First-principles data

(11$\bar{2}$0) Ga$_{2}$AlP$_{3}$ surface (space group P3m1), 3.8 Å film | PBE+D3 | surface energy: 0.80 J/m²
Tl2PbSnTe4 (space group C2/m), (100) surface, 14.8 Å film | PBEsol | surface energy: 0.30 J/m²
(010) M'-YTaO$_{4}$ surface (space group P2/c), 16.6 Å film | PBE | surface energy: 0.58 J/m²
(110) tetragonal GeS$_{2}$ surface (space group I$\bar{4}$2d), 7.9 Å film | PBEsol+D3(BJ) (remark: doubtful: it includes the strain energy of another functional's geometry) | surface energy: 0.79 J/m²
(0001) rhombohedral Sb surface, 14.7 Å film | PBEsol | surface energy: 0.29 J/m²
(100) WMoSi$_{4}$ surface (space group C2/m), 3.9 Å film | PBEsol (remark: doubtful: it includes the strain energy of another functional's geometry) | surface energy: 2.62 J/m²
HgLiTe (space group Pnma), (100) surface, 15.7 Å film | r2SCAN (remark: doubtful: it includes the strain energy of another functional's geometry) | surface energy: 0.18 J/m²
(100) PbMgO$_{2}$ surface (space group P4/nmm), 8.0 Å film | PBE | surface energy: 0.73 J/m²